isotropic Eliashberg theory in r2SCAN gives Ti2Nb2Zn in I4/mmm, tetragonal (spin-orbit: if heavy) a superconducting transition temperature from isotropic Eliashberg theory of 6.4 K.
Boltzmann equation in r2SCAN+rVV10 predicts that BaGeP2 in I-42d, tetragonal (temperature: 300) has an average κ_lat (r2SCAN+vdW, 300 K) of 1.64 W/(m·K), a smallest principal value of the lattice thermal conductivity tensor at room temperature from the Boltzmann transport equation with r²SCAN of 1.16 W/(m·K), a ratio of largest to smallest principal lattice thermal conductivity at room temperature from the phonon Boltzmann equation at the r²SCAN level of 1.62, a mean relative phonon linewidth at room temperature (BTE, r2SCAN) of 2.70 % and a relative coherence contribution to the lattice thermal conductivity at room temperature (BTE, r2SCAN) of 7.78 %.
isotropic Eliashberg theory in r2SCAN gives Nb2Ge in Cmce, orthorhombic a superconducting transition temperature from isotropic Eliashberg theory of 5.7 K. In experiments on Nb2Ge (phase not stated), the superconducting temperature is 1.9 K.
rev-vdW-DF2 predicts that Ag8BrCl in P4/nmm has a cell volume per atom of 20.1 Å^3/atom.
HSE06+D3 gives Ga2TeS4 in I4/m, tetragonal a net spin moment of 0.00 μ_B/atom.
r²SCAN gives Ti4GeB4N in R-3m, rhombohedral an electrical resistivity due to phonon scattering at room temperature in the direction of highest conductivity, calculated with r²SCAN of 19.51 micro-ohm cm, a ratio of the largest to the smallest principal resistivity calculated with r2SCAN of 2.13, a Ziman resistivity ρ_e-ph at T = 77 K (r²SCAN) of 2.07 micro-ohm cm, a phonon-limited (1/ρ)(dρ/dT) at room temperature from r2SCAN of 0.443 % per K, a Drude mean free time of electrons at room temperature from the r2SCAN functional of 22.9 fs and an intraband plasma energy at the r2SCAN level of 3.00 eV.
Boltzmann equation in PET-MAD, on a structure that the potential relaxed and DFT didn't gives YCu2ScO4 in R-3m, rhombohedral (temperature: 300) a fractional contribution of the wave-like channel to κ_ph at room temperature from the BTE using a machine-learning potential (MLP) of 2.21 %, a τ_4ph⁻¹/τ_tot⁻¹ for heat-carrying phonons at room temperature (machine-learned potential, Boltzmann equation) of 10.7 %, a mean free path above which phonons carry half of the heat at room temperature (Boltzmann transport, machine-learned potential) of 78.4 nm, a lattice thermal conductivity κ_a at room temperature (Boltzmann transport, ML potential) of 11.93 W/(m·K), a phononic thermal conductivity κ_ph parallel to the crystallographic b axis at room temperature from the BTE with a machine learning potential (MLP) of 11.93 W/(m·K) and a lattice thermal conductivity κ_L in the c direction at room temperature from the phonon BTE with a machine learning interatomic potential of 14.05 W/(m·K).
r2SCAN+rVV10 predicts that beta-GaO(OH) in Pmn21 has an elastic shear modulus of 106 GPa and a tensile modulus of 261 GPa.
r²SCAN gives the (001) face of Na2InAlSn4 in P21, monoclinic a specific surface energy of 0.65 J/m².
r²SCAN predicts that CaZr4P5 in R-3m has a crystallographic density D_x of 4.76 g/cm³, an energy relative to competing phases of 14 meV atom⁻¹, a cohesive energy (E_coh) of 5.69 eV atom⁻¹ and an electronic DOS g(E_F) of 0.37 per eV per atom.
r2SCAN0 gives Cs4Re2O9 in P4/n a computed energy gap of 4.28 eV.
strained cells' stresses (r2SCAN) predicts that Li3Zr4Ni4In3Pb in R3m, rhombohedral (temperature: 300, bands: hse06, carriers: electrons, doping: 19) has a longitudinal elastic constant supplied to AMSET of 212 GPa.
r2SCAN+rVV10 gives RbCu2I2Br in Imm2, orthorhombic a formation energy of -0.73 eV atom⁻¹.
HSE predicts that BaLaScZrO6 in Pc has a computed minimum vertical gap between the valence and conduction bands of 5.55 eV and a computed electronic band gap E_g with SOC included of 5.53 eV.
r²SCAN gives RuBe2 in P-62m, hexagonal a formation energy of 0.02 eV atom⁻¹.
HSE predicts that Sr3Ca2YAlSn5O18 in P3 has a cell volume per atom of 13.7 Å^3/atom.
r2SCAN+U gives CuZnVO4 in R-3, rhombohedral a crystallographic density D_x of 4.33 g/cm³ and an energy relative to competing phases of 20 meV atom⁻¹.
r2SCAN+rVV10 predicts that SrO2 in C2/c has a crystallographic density D_x of 4.54 g/cm³, an energy relative to competing phases of 9 meV atom⁻¹ and a cohesive energy (E_coh) of 4.70 eV atom⁻¹. Experimentally, SrO2 (I4/mmm) has a density of 4.78 g/cm³.
r²SCAN gives CaNiIn2 in Cmcm, orthorhombic a bandwidth of hyperbolic dispersion of 0.00 eV, a chroma C* of 3, a lightness index L* of 77, an a* value of -1, a yellowness (b*) of -3 and a minimum principal-axis plasma energy ħω_p,min of 3.68 eV.
r²SCAN gives Rb16HgZn4P8 in R-3m (temperature: 300) a lattice thermal conductivity along the most conductive direction at room temperature (BTE, r2SCAN) of 0.37 W/(m·K), an isotropic average of the lattice thermal conductivity tensor at room temperature without isotopic disorder (phonon Boltzmann equation, r2SCAN meta-GGA) of 0.36 W/(m·K), a r2SCAN BTE 4ph share of heat-carrying phonon scattering at room temperature of 16.4 %, a phonon mean-free-path at a normalised accumulated thermal conductivity of 0.5 at room temperature (Peierls–Boltzmann equation, r²SCAN) of 3.4 nm, a phononic thermal conductivity κ_ph parallel to the crystallographic a axis at room temperature from the BTE at the r2SCAN level of 0.35 W/(m·K) and a b-axis lattice thermal conductivity at room temperature from the Boltzmann transport equation with r2SCAN of 0.35 W/(m·K).
B3LYP gives GaAlN2 in P3m1, trigonal a computed minimum vertical gap between the valence and conduction bands of 4.53 eV, a computed electronic band gap E_g with SOC included of 4.52 eV, a crystallographic density D_x of 4.66 g/cm³ and an energy relative to competing phases of 9 meV atom⁻¹.
r2SCAN+rVV10 predicts that Al3NbO6 in P63/mmc, hexagonal has a crystallographic density D_x of 4.69 g/cm³, an energy relative to competing phases of 58 meV atom⁻¹ and a cohesive energy (E_coh) of 6.63 eV atom⁻¹.
r²SCAN predicts that the (110) face of GdBiFe2O6 in Pmn21, orthorhombic has a specific surface energy of 0.90 J/m².
r²SCAN gives the (40-1) face of VB3 in C2/m, monoclinic a specific surface energy of 3.11 J/m².